DFT results

Compound	Symmetry	Case	Theory	Remark	Formation energy E_f [eV]
Ba2Zn3Ga4Sn	P-4m2, tetragonal	neutral Ga vacancy (site 2 of 3), 30-atom cell, from the pure elements	optB88-vdW	doubtful: it includes the strain energy of another functional's geometry	1.03